Calculated properties

Ni3Ag3Sn2 in Pmm2, neutral Sn vacancy defect (site 2 of 2), 32-atom cell, from the pure elements by r2SCAN meta-GGA → formation enthalpy 1.5 eV
Pt12Pd3Ga in P4/mmm, neutral Pd-on-Pt antisite (site 3 of 5), 32-atom cell, from the pure elements by PET-OMat-S (machine-learned potential) → formation enthalpy 0.0 eV
TiRu6Al5 in I4/mmm, neutral Ru vacancy defect (next to 6 Al and 2 Ti), 24-atom cell, from the pure elements by DFT (PBEsol) → formation enthalpy 1.6 eV
YZnIn2 in P4/mmm, neutral Y-on-In antisite, 32-atom cell, from the pure elements by PET-MAD-S 1.6 (machine-learned potential) → formation enthalpy 0.3 eV
ordered PtS1.5Se0.5 in Pm, neutral S vacancy defect (site 2 of 3), 24-atom cell, from the pure elements by rev-vdW-DF2 → formation enthalpy 2.1 eV
Ca3YPt4 in I4/mmm, neutral Y on the Ca site (8-fold site), 32-atom cell, from the pure elements by DFT (PBEsol) (remark: doubtful) → formation enthalpy -1.1 eV
W3MoS6Te2 in P-6m2, neutral Te on the W site (next to 6 S), 36-atom cell, from the pure elements by optB88-vdW (remark: doubtful: it includes the strain energy of another functional's geometry) → formation enthalpy 5.9 eV
LaInO3 in P21/m, neutral O vacancy defect (site 1 of 3), 30-atom cell, from the pure elements by HSE06 hybrid DFT → formation enthalpy 3.7 eV
ordered Sn0.6Ge0.1Si0.3 in R3m, neutral Sn vacancy defect (site 1 of 6), 30-atom cell, from the pure elements by PET-OMat-S (machine-learned potential) (remark: doubtful: a label or description may not fit the structure that was computed) → formation enthalpy 2.4 eV
Pt3AuZn2 in P4/mmm, neutral O interstitial, 24-atom cell, from the pure elements by SevenNet-0 (machine-learned potential) → formation enthalpy 0.4 eV
ZrNb5N6 in P-6m2, neutral Nb vacancy defect (site 3 of 3), 48-atom cell, from the pure elements by r2SCAN meta-GGA → formation enthalpy 2.6 eV
Ga3AlPAs3 in P3m1, neutral Ga vacancy defect (next to 3 As and 1 P), 32-atom cell, from the pure elements by SevenNet-l3i5+D3(BJ) (machine-learned potential) → formation enthalpy 2.5 eV
SrMg9Y2 in R-3m, neutral Mg-on-Y antisite, 48-atom cell, from the pure elements by r²SCAN+SOC (remark: doubtful: it includes the strain energy of another functional's geometry) → formation enthalpy 0.5 eV
Y2Ir4Ge3Si in P-4m2, neutral Y vacancy defect, 40-atom cell, from the pure elements by SevenNet-0 (machine-learned potential) → formation enthalpy 4.0 eV
Cr4SnSe8 in F-43m, neutral Sn-on-Cr antisite, 26-atom cell, from the pure elements by HSE06 hybrid DFT (remark: doubtful: it includes the strain energy of another functional's geometry) → formation enthalpy 1.6 eV
PtZn3 in C2/m, neutral Pt on the Zn site (site 3 of 3), 32-atom cell, Pt-rich by r2SCAN meta-GGA → formation enthalpy -1.1 eV
InGa3Al3Sb7 in Imm2, neutral Ga vacancy defect (site 3 of 3), 28-atom cell, from the pure elements by r2SCAN meta-GGA → formation enthalpy 2.8 eV
La2Ru5Si4 in Fmmm, neutral H interstitial, 33-atom cell, from the pure elements by SG4 (remark: doubtful: it includes the strain energy of another functional's geometry) → formation enthalpy -0.6 eV
Sr3VSi2O8 in P-3m1, neutral Sr vacancy defect (23-fold site), 42-atom cell, from the pure elements by r2SCAN meta-GGA (remark: doubtful: the cell's symmetry or starting geometry may have kept it from a lower structure) → formation enthalpy 3.4 eV
LaAuOS in Cmme, neutral Au vacancy, 32-atom cell, from the pure elements by MS0 (remark: doubtful: it includes the strain energy of another functional's geometry) → formation enthalpy 0.5 eV
Zr5S8 in C2/m, neutral Zr vacancy defect (site 1 of 3), 26-atom cell, Zr-rich by r2SCAN meta-GGA → formation enthalpy 2.3 eV
NbMo15 in Pm-3m, neutral Mo vacancy (site 2 of 4), 32-atom cell, Mo-rich by DFT (PBEsol) → formation enthalpy 3.2 eV
Pd4Ga3Ge in R3, neutral B interstitial, 32-atom cell, from the pure elements by HSE06 hybrid DFT (remark: doubtful: it includes the strain energy of another functional's geometry) → formation enthalpy 3.1 eV
Sc3In2Al in P4/mmm, neutral Sc vacancy defect (next to 8 In and 4 Sc), 24-atom cell, from the pure elements by TM (remark: doubtful: it includes the strain energy of another functional's geometry) → formation enthalpy 1.7 eV